DFT results

* hydroxylated bixbyite In2O3(111), with 3.4 bridging OH per nm², surface In atom (bonded to 5 O; 1.5 Å below the adsorbate-free surface's top heavy atom) beside the adsorbed product of the step O-H* + Hf(NMe2)4 → O-Hf(NMe2)3* + HNMe2, coverage 0.56 per nm²: r2SCAN ΔSCF on r2SCAN+rVV10 geometries (remark: its lab check passed, but had no case like this; the product may have lower forms; less sure, as electrons probably drifted into a level that the hole pulls down) core-level In 3d5/2 binding-energy shift (relative to the substrate's own line) 0.50 eV, final-state (screening) part of the In 3d5/2 shift (relative to the substrate's own line) 0.04 eV
* bare a-InGaZnO4, surface In atom (bonded to 5 O; 3.6 Å below the adsorbate-free surface's top heavy atom) beside reacted (3-dimethylaminopropyl)dimethylindium (split into C6H15InN (on O) and CH3 (on In)), surface concentration Γ = 0.86 nm⁻²: HSE06 ΔSCF on r2SCAN+rVV10 geometries (remark: its lab check passed, but had no case like this; one small patch, and a learned potential made the glass; other products may be lower) core-level In 3d5/2 binding-energy shift (relative to the substrate's own line) 0.00 eV